In6N5As (P31m, #157), neutral V_In center (site 3 of 3), 36-site supercell, all Δμ = 0 relative to the elemental phases; PET-OMAD-S (machine-learned potential); formation energy: 3.0 eV
CoNi2CuAl4 (P4mm, #99), neutral V_Cu center, 32-site supercell, all Δμ = 0 relative to the elemental phases; PET-OMat-S (machine-learned potential); formation energy: 0.5 eV
LaNi2O4 (I4_1/a, #88), neutral V_La center, 28-site supercell, all Δμ = 0 relative to the elemental phases; PBEsol; formation energy: 9.9 eV
Ti5V3C4 (Cm), neutral C vacancy (site 3 of 4), 36-atom cell, from the pure elements; r²SCAN; formation energy: 2.8 eV
ordered Ge0.5Si5.5C (Cm, #8), neutral V_Si center (site 11 of 11), 28-site supercell, all Δμ = 0 relative to the elemental phases; r²SCAN; formation energy: 2.4 eV
Ta2Nb5Rh (I4/mmm, #139), neutral V_Ta center, 32-site supercell, all Δμ = 0 relative to the elemental phases; PET-OMat-S (machine-learned potential); formation energy: 3.0 eV
La6IrTe2 (P31m, #157), neutral V_Te center, 27-site supercell, all Δμ = 0 relative to the elemental phases; PBEsol; formation energy: 4.3 eV
Ca2PtGe2 (C2/m, #12), neutral V_Ge center (4-fold site), 30-site supercell, all Δμ = 0 relative to the elemental phases; HSE06 (remark: doubtful: it includes the strain energy of another functional's geometry); formation energy: 1.7 eV